Calculated properties

Compound  Space group  System  Method  Remark  Result
CaIr₂GaSi  P4/nmm  (100) slab, 8.2 Å thick film  r2SCAN meta-GGA  -  surface energy per unit area 1.60 J m⁻²
CdHg₃S₂Te₂  R3m  -  DFT (PBEsol)  -  heat of formation -0.19 eV atom⁻¹
Ga₇AlAs₈  Cm  neutral vacant As site (VAs) (site 8 of 8), supercell size: 48 atoms  DFT-LDA  doubtful  net μ_spin per cell 0.320 Bohr magnetons; largest atomic spin magnetic moment 0.066 Bohr magnetons
Sr2CN2F2  P-3m1  (11-20) surface, 10.0 Å film  DFT-LDA  -  surface energy per unit area 0.68 J m⁻²
Y₃CuO₆  P-1  (110) slab, 5.8 Å thick film  r²SCAN+D3(BJ)  -  calculated bandgap energy 1.27 eV
SrAl4O7  C2/c  -  SevenNet-0+D3(BJ) (machine-learned potential)  -  heat of formation -3.13 eV atom⁻¹
CaVGe₃  P6₃/mmc  (10-10) slab, 21.3 Å thick film  GAM  -  DOS near EF (about ±0.2 eV) 0.401 states/eV per atom
Cr₂Pt₆B  Fm-3m  (111) slab, 4.6 Å thick film  DFT (PBEsol)  -  spin polarization near EF 61.79 %